Simulation summary

NbCoCuGa in F-43m
functional: DFT-r2SCAN
conduction-band density-of-states effective mass: 2.1 m0
N_c at 300 K: 7.7e+19 cm⁻³
spacing of the two lowest conduction bands in the spin channel of the CBM: 0.61 eV
hole mass: 2.0 m0
m_dh*: 5.0 m0
effective density of states in the valence band at 300 K: 2.8e+20 cm⁻³

Li4HfTiO6 in C2
functional: DFT-r2SCAN
conduction-band density-of-states effective mass: 3.5 m0
N_c at 300 K: 1.7e+20 cm⁻³
energy separation between the two lowest conduction bands: 0.12 eV
hole mass: 2.1 m0
m_dh*: 6.0 m0
effective density of states in the valence band at 300 K: 3.7e+20 cm⁻³

K3CaPu2O9 in P-3m1
functional: DFT-r2SCAN
conduction-band density-of-states effective mass: 3.5 m0
N_c at 300 K: 1.7e+20 cm⁻³
spacing of the two lowest conduction bands in the spin channel of the CBM: 0.12 eV
energy of the opposite-spin conduction band minimum above the CBM: 0.18 eV
hole mass: 6.6 m0
m_dh*: 3.9 m0

Rb3SnS3 in C2/m
functional: r2SCAN+rVV10
conduction-band density-of-states effective mass: 1.5 m0
N_c at 300 K: 4.5e+19 cm⁻³
energy separation between the two lowest conduction bands: 0.60 eV
hole mass: 1.6 m0
m_dh*: 3.2 m0
effective density of states in the valence band at 300 K: 1.4e+20 cm⁻³